First-principles data

* NbFeSb (space group F-43m): PBEsol PBEsol (∂P/∂T)_V at 300 K 3.63 MPa/K, magnitude of the average linear CTE at 300 K from PBEsol 6.7 ppm/°C
* NbMo3 (space group Fm-3m): PBEsol PBEsol (∂P/∂T)_V at 300 K 3.87 MPa/K, magnitude of the average linear CTE at 300 K from PBEsol 5.1 ppm/°C
* BaPbSn (space group P3m1, no. 156): PBEsol PBEsol (∂P/∂T)_V at 300 K 1.53 MPa/K, PBEsol adiabatic pressure derivative of temperature (∂T/∂p)_S at 300 K 11.9 K/GPa
* TmHg (space group Pm-3m): PBEsol PBEsol (∂P/∂T)_V at 300 K 3.03 MPa/K, PBEsol adiabatic pressure derivative of temperature (∂T/∂p)_S at 300 K 6.4 K/GPa
* Hf<sub>2</sub>TiN (space group Amm2, no. 38): PBEsol PBEsol (∂P/∂T)_V at 300 K 2.56 MPa/K, magnitude of the average linear CTE at 300 K from PBEsol 5.8 ppm/°C
* Th<sub>2</sub>Ge (space group I4/mcm, no. 140): PBEsol PBEsol (∂P/∂T)_V at 300 K 1.93 MPa/K, absolute value of the temperature derivative of pressure at constant volume and 300 K, calculated with PBEsol 1.93 MPa/K